We ran LAK on r2SCAN geometries on an O atom (bonded to 3 In; 2.90 Å from the defect) at interstitial H (charge -1; as H on metal; nearest metals In at 1.8 Å, In at 2.0 Å, In at 2.5 Å, In at 3.3 Å and In at 3.7 Å) in amorphous In2O3 (remark: such values missed their lab check; a learned potential made the glass; usually not the lowest form at this charge) and found that its ¹⁷O QCC (C_Q) is 3.31 MHz.
We ran harmonic transition-state theory on RPBE//rev-vdW-DF2 on SiFI_ad → SiI_ad + F_ad on IrSi (011) (Si-terminated, axes b < a < c) (remark: an adsorbate has partly split) and found that its log10(k_rev/s⁻¹) at 300 °C, per site at unit coverages is 8.9.
When hydrolysis of the Ta–N bond by liquid water in the TaO(OH)2-NHTaO(OH)2 cluster model of an oxidized tantalum nitride surface (3 further explicit waters, in pure water, hydrolysis) is calculated with ωB97M-V/C-PCM//B3LYP-D4 (remark: this method missed its lab check; the metal has fewer neighbors than in many solids, so may react far more easily than its film; the metal may hold too few waters; ωB97M-V's barriers on metals are below measured ones; forms with a further bridge, which can be much lower, were left out), the Δ‡G at 25 °C (greatest increase from the reactants or any preceding local minimum) is 51.0 kJ mol⁻¹ and the log10 of the per-bond transition state theory rate in s⁻¹ at 25 °C in pure H2O is 3.9.
We ran hybrid DFT (HSE06) on a substitutional silver impurity at the tin site in rutile tin(IV) oxide (No. 136) and found that its dNN(Ag–O) at q = -2 is 2.12 angstrom and its off-center displacement of Ag (charge state -2) is 0.00 angstrom.
We ran hybrid DFT (HSE06) on P on O's site in monoclinic HfO2 (P21/c) (charge +2, spin 1/2, on the O site with 3 Hf at a mean 2.08 Å, about C1 symmetry, nucleus: O with 1 P at 1.69 Å and 3 Hf at 2.20 to 2.26 Å, 1.69 Å from the atom with the most spin) (remark: this charge is never the stable one) and found that its local p-channel spin population (PAW-sphere projection) is 0.045 electrons.
We ran DFT (r2SCAN) on an In atom (bonded to 5 O; 3.74 Å from the defect) at interstitial H (charge -1; as a hydroxyl; nearest metals Ga at 2.4 Å, Ga at 2.5 Å, Zn at 2.5 Å, Zn at 2.7 Å and In at 2.9 Å) in amorphous InGaZnO4 of low density (5.53 g/cm³) (remark: not checked against measurements; a learned potential made the glass; metals trap two of the electrons, and in HSE06 such forms are almost never as stable as charge +1; includes a lasting rearrangement of the glass; without the cell's charged background, about 0.2 eV higher per unit of positive charge; with the core hole its sign may differ) and found that its initial-state chemical shift of the In 1s binding energy from its mean in the defect-free film is 0.32 eV and its initial-state contribution to the In 1s binding energy shift, referenced to the same atom with no defect present is 0.29 eV.
We ran rev-vdW-DF2 on the band of the Hf-O stretch of O bonded to Hf and Si (mixed with the motion of the slab's own bonds; Si-O stretch of O bonded to Hf and Si; one mode per cell) at the reacting site after the step O-H* + HfCl4 → O-HfCl3* + HCl on silicon (100)-(2×1) surface with one OH group and one hydrogen atom per dimer and the groups lined up on one side of the row (1.2 nm² cell) (remark: not checked against measurements; the product may have lower forms; less sure, as it couples to atoms that were held) and found that its IR intensity per cell from the dynamic dipole normal to the surface is 2.1 km/mol.
We ran optB88-vdW//r2SCAN+rVV10 on MoCl5 adsorbed on a full inhibitor layer of benzenethiol (bound by PhSH → C6H5* + S* + ½ H2; 2.0 per nm²) on clean Mo(110) (1.54 nm² cell) (remark: not checked against measurements) and found that its adsorption energy for molecular (undissociated) adsorption, negative if favorable is -2.44 eV.
When the gas-phase dissociative ionization e⁻ + c-C4H3F5 → C4H2F5 (SMILES FC1[CH]C(F)(F)C1(F)F) + H⁺ + 2 e⁻ (parent molecule: 1,1,2,2,3-pentafluorocyclobutane) is calculated with PBE0-D3(BJ)//ωB97X-D3(BJ), the Eth (thermochemical, 0 K) is 17.86 eV.
We ran hybrid DFT (HSE06) on a defect of charge +2 consisting of holes self-trapped as a peroxide in an amorphous oxide of indium, gallium and zinc in the atomic ratio 5:1:6 (on atoms within a few Å of an O site at the top of the valence band, originally bonded to Zn at 1.99 Å, Zn at 2.01 Å, In at 2.10 Å, Zn at 2.17 Å) (remark: a learned potential made the glass; not checked against measurements, and a related check on crystals missed; one site in one model) and found that its (+2/0) level's depth below the conduction band minimum is 1.63 eV and its (+2/0) level relative to the valence band maximum is 0.59 eV.
We ran CCSD(T)//PBE0-D3(BJ) on the gas-phase reaction GeCl3(NC4H8) → GeCl3 + NC4H8 (NC4H8: pyrrolidino) (remark: not checked against measurements) and found that its bond strength as the dissociation enthalpy at T = 298 K is 312.6 kJ mol⁻¹.
We ran ωB97M-V/C-PCM//B3LYP-D4 on the aqueous-phase Ge–Ge cleavage reaction of Ge(GeH3)(OH)2-GeH3 (a cluster model for Ge) with NH3 (3 further explicit waters, etchant at 1 mol/L, direct path with no adduct) (remark: this method missed its lab check) and found that its Gibbs free energy of the reactant complex relative to the separated reactants at 25 °C is 14.7 kJ mol⁻¹, its free energy of TS1 (forming Ge-N, breaking Ge-Ge) relative to isolated reactants at 25 °C is 116.8 kJ mol⁻¹, its Gibbs free energy of the intermediate (bond cleaved, new group on the central atom) relative to the separated reactants at 25 °C is 122.7 kJ mol⁻¹, its Gibbs free energy change from the isolated reactants to the second transition state (hydrogen transfer) at 25 °C is 135.1 kJ mol⁻¹ and its G_rel of the product complex (25 °C, reference: infinitely separated reactants) is 21.3 kJ mol⁻¹.
When gaseous MnMe(CO) (name: carbonyl(methyl)manganese) is calculated with ωB97M-V//ωB97X-D3(BJ) (remark: a structure keeps a stray imaginary mode), the Mn 3d contribution to the hole orbital after ionisation without geometry relaxation is 40 %, the C 2p contribution to the hole orbital after ionisation without geometry relaxation is 36 %, the O 2p contribution to the hole orbital after ionisation without geometry relaxation is 19 %, the weight of the vertical-ionisation hole orbital outside the span of the occupied free-atom shells is 5 % and the r_rms (ionized orbital, vertical ionization) is 1.6 angstrom.
We ran PBEsol ΔSCF on r2SCAN+rVV10 geometries on a Mo atom (in Cl3MoO; bonded to O and 3 Cl, and to 2 Ru of the surface) of reacted MoOCl4 (split into Cl3MoO (on Al and Ru) and Cl (on Al and Ru)) on pristine RuAl (110) facet (coverage 1.00 per nm²) (remark: its lab check passed, but had no case like this; its calibration, in a metal, may not carry over; other products may be lower; less sure for a transition metal in a compound) and found that its binding energy Eb of the molybdenum 3d5/2 level with respect to the Fermi energy after calibration to one experimental line is 229.10 eV.
We ran PBEsol ΔSCF on r2SCAN+rVV10 geometries on an F atom (bonded to Ir of the surface; one of 2 alike) of the adsorbed product of the step WF5* → WF4* + F* (earlier: WF6 dissociates at its bond to F) on clean Ir(111) (coverage 0.98 per nm²) (remark: its lab check passed, but had no case like this; the product may have lower forms) and found that its binding energy Eb of the fluorine 1s level with respect to the Fermi energy after calibration to one experimental line is 681.91 eV.
We ran PBE0-D3(BJ) on the gas-phase reaction Si(NHEt)(NMe2)3 → Si(NMe2)3 + NHEt and found that its d(Si-N) to the leaving ligand in the reactant is 1.716 angstrom, its total Wiberg-Mayer bond order to the dissociating ligand is 0.83, its relaxed force constant of the bond that breaks is 409 N/m, its Bader charge of the leaving ligand in the reactant is -0.78 e and its electronic dissociation energy to frozen fragments is 448 kJ mol⁻¹.
When interstitial O near a-SiO2 on a-InGaZnO4, model 2 (1.1 Å into the amorphous InGaZnO4 from interface 2, bonded to 2 In + 1 Zn at charge +2, bonded to 2 In + 1 Zn at charge -2, Fermi level at the VBM of amorphous InGaZnO4, against O2 molecules) is calculated with hybrid DFT (HSE06) (remark: one site in one model; not converged with the cell's size; not checked against measurements), the defect formation energy E_f for q = -1 is 2.77 eV and the defect formation energy E_f for q = -2 is 4.25 eV.
We ran ωB97M-V/SMD//B3LYP-D4 with no outer waters on ReO3(O2)⁻ (aq) (roughly trigonal bipyramidal, singlet, ligand bound by 2 O; ligand, in any protonation state: peroxide) and found that its intrinsic atomic orbital (IAO) charge of the Re atom is 2.23 e, its total IAO charge on coordinated O2 is -1.01 e and its average net charge per oxo ligand from IAO population analysis is -0.74 e.
When a Zn atom (bonded to 5 O; 2.50 Å from the defect) at interstitial H (charge -1; as a hydroxyl; nearest metals Zn at 2.4 Å, Zn at 2.5 Å, Zn at 2.5 Å, Zn at 2.5 Å and Zn at 2.6 Å) in amorphous In-Zn-O with In:Zn = 1:5 is calculated with LAK on r2SCAN geometries (remark: such values missed their lab check; a learned potential made the glass; it may ionize in a larger cell; metals trap two of the electrons, and in HSE06 such forms are almost never as stable as charge +1), the ⁶⁷Zn quadrupolar coupling constant C_Q is 17.4 MHz.
When N on O's site in a stack of monoclinic HfO2(010) between Pt(111) electrodes (1.3 Å from the electrode's outer plane at interface 1, at a site bonded to 2 Hf + 1 Pt, 9.4×10¹³ per cm²) is calculated with LAK (remark: one site in one model; the defect moves or rebonds away from this site; run without spin; not checked against measurements), the formation energy at the Fermi energy of the electrode, using N2 and O2 molecules as chemical potential references is 3.07 eV.
When SiH3_ad → SiH2_ad + H_ad on PtSi (011) (Si-terminated, axes b < a < c) is calculated with harmonic transition-state theory on rev-vdW-DF2 (remark: this method missed its lab check on barriers; the saddle has no imaginary mode on a rigid slab), the log10 k_fwd (s⁻¹) at 200 °C is 4.3, the log10 k_fwd (s⁻¹) at 300 °C is 5.6, the log10 k_fwd (s⁻¹) at 400 °C is 6.5 and the log10(k_rev/s⁻¹) at 300 °C, per site at unit coverages is 4.1.
When a single Ta adatom at a close-packed step of W(110) is calculated with transition-state theory on PBEsol with r2SCAN+rVV10's prefactor (remark: the same calculation in r2SCAN+rVV10 missed its lab check on barriers), the Γ_hop per path on the terrace at 25 °C is 0.085 s⁻¹, the Γ_hop per path on the terrace at 100 °C is 39 s⁻¹, the Γ_hop per path on the terrace at 250 °C is 42000 s⁻¹ and the Γ_hop per path on the terrace at 400 °C is 2e+06 s⁻¹.
We ran PBEsol on r2SCAN geometries on an extra Ru atom in amorphous Hf2Si2O5N2 (charge 0, mean over cells) (remark: not checked against measurements; a learned potential made the glass) and found that its barrier for 10 Å migration out of its deepest site is 2.88 eV.
We ran RPBE on CaNi2Si (No. 194) (remark: not checked against measurements) and found that its areal ballistic conductance for transport normal to the (0001) plane is 0.327 ×10¹⁵ S/m², its areal ballistic conductance for transport normal to the (10-10) plane is 0.899 ×10¹⁵ S/m², its areal ballistic conductance for transport normal to the (11-20) plane is 0.878 ×10¹⁵ S/m², its areal ballistic conductance for transport normal to the (10-11) plane is 0.857 ×10¹⁵ S/m² and its orientation-averaged ballistic conductance per unit area is 0.739 ×10¹⁵ S/m².
We ran ωB97M-V/SMD//B3LYP-D4 with no outer waters on [Cr(NO3)(H2O)5]²⁺ in aqueous solution (octahedral, quartet, ligand bound by 1 O; ligand, in any protonation state: nitrate) and found that its HOMO level is -11.188 eV, its ε_LUMO (orbital may be diffuse) is -0.474 eV, its solvation free energy (continuum model) is -1063.1 kJ mol⁻¹ and its dipole moment (origin at the center of mass) is 22.90 D.
We ran HSE06 ΔSCF on r2SCAN+rVV10 geometries on a C atom (in CH3; bonded to 3 H, and to Si of the surface) of reacted InMe3 (split into C2H6In (on O) and CH3 (on Si)) on amorphous SiO2 with 4.1 Si-CH3 per nm² (coverage 0.69 per nm²) (remark: not checked against measurements; one small patch, and a learned potential made the glass; other products may be lower) and found that its ΔBE(C 1s) vs. C bonded to 3 H and In in InMe3(g) is 0.39 eV.
We ran r2SCAN+rVV10 on the reaction B-N + H2 → B-H + H-N of one molecule with one B-N bond in amorphous SiBCN with 8% H (modelled as Si28B24N54C8H10) (at one 1.46 Å bond picked for a low transition state, with the attacked B bonded to 1 N and 2 C, and the leaving N to 1 B and 2 Si at angles of 98° and 130° to the bond, with the molecule beside it, before it reacts) (remark: the glass is a bond-switching model) and found that its net Bader charge of the boron atom under attack is 1.93 e, its Bader charge on the leaving N atom is -2.31 e, its Bader charge q of the attacking H from the incoming molecule is -0.01 e and its q_Bader(transferred H) is 0.00 e.
We ran PBE0-D3(BJ) on r2SCAN+rVV10 geometries on the reaction P-O + NH3 → P-NH2 + H-O of one molecule with one P-O bond in B- and P-doped silica glass with B:P:Si = 3:2:14 (simulated as Si28B6P4O75) (at one 1.58 Å bond picked for a low transition state and for a low product, with the attacked P bonded to 4 O, and the leaving O to 1 P and 1 Si at an angle of 122° to the bond) (remark: the same calculation in r2SCAN+rVV10 missed its lab check on reaction energies; the glass is a bond-switching model; other bonds change too) and found that its E(product) − E(empty glass) − E(free molecule) is -0.66 eV.
When the breakup of the free W(NH3)⁺ cation into a neutral W atom and the fragment ion NH3⁺ is calculated with ωB97M-V//ωB97X-D3(BJ) (remark: not checked against measurements; a ground state's spin is unsure), the dissociation energy at 0 K is 5.21 eV.
We ran B2GP-PLYP-D3(BJ)//ωB97X-D3(BJ) on the gas-phase dissociative ionization e⁻ + SiH2(NMe3) → SiH(NMe3) + H⁺ + 2 e⁻ (remark: not checked against measurements) and found that its Eth (thermochemical, 0 K) is 16.82 eV.
When an O atom (bonded to 3 In and 1 Zn; to 2 In and 2 Zn without the defect; 3.19 Å from the defect) at interstitial H (charge -1; as a hydroxyl; nearest metals Zn at 2.4 Å, Zn at 2.4 Å, In at 2.6 Å, In at 2.7 Å and In at 2.9 Å) in a-InGaZnO (In:Ga:Zn = 3:1:2) is calculated with DFT (r2SCAN) (remark: such values missed their lab check; a learned potential made the glass; the structure isn't a minimum in HSE06; it may ionize in a larger cell; metals trap two of the electrons, and in HSE06 such forms are almost never as stable as charge +1; includes a lasting rearrangement of the glass), the ¹⁷O QCC (C_Q) is 2.24 MHz and the asymmetry ηQ of the quadrupole coupling tensor is 0.48.
When a 4-atom Cu cluster on bare β-Si3N4(0001) (lowest form found, unreacted with the surface) is calculated with HSE06+D3(BJ)//r2SCAN+rVV10 (remark: the same calculation in r2SCAN+rVV10 missed its lab check; the surface is metastable, as it has a lower form), the cluster binding energy per atom vs. separated adatoms on the surface (positive = bound) is 0.15 eV, the per-atom atomisation energy of the adsorbed cluster into gas-phase atoms, leaving the clean slab is 3.36 eV and the fragmentation energy into adsorbed clusters of 2 and 2 atoms is 0.25 eV.